DFT results

At the LAK on r2SCAN geometries level, an O atom (bonded to 3 In and 1 Ga; 3.54 Å from the defect) at an O vacancy holding one H (charge -1; as H on metal; the missing O was bonded to 3 In and 1 Ga; nearest metals Ga at 1.5 Å, In at 2.4 Å, In at 2.4 Å, In at 2.5 Å and Ga at 3.6 Å) in a-InGaO (In:Ga = 1:1) (remark: such values missed their lab check; a learned potential made the glass; it may ionize in a larger cell; metals trap two of the electrons, and in HSE06 such forms are almost never as stable as charge +1) shows a quadrupole coupling C_Q of ¹⁷O of -1.80 MHz.
According to HSE06 on r2SCAN geometries, an O atom (bonded to 1 Ga and 2 Zn; 3.18 Å from the defect) at an O vacancy (charge 0; the missing O was bonded to 2 Ga and 1 Zn; nearest metals Zn at 1.5 Å, Ga at 1.8 Å, Ga at 2.1 Å, Zn at 3.1 Å and Zn at 3.3 Å) in amorphous phase of In-Ga-Zn-O with 1:1:2 cation stoichiometry (remark: such values missed their lab check; a learned potential made the glass; includes a lasting rearrangement of the glass) has a quadrupole coupling C_Q of ¹⁷O of 4.94 MHz.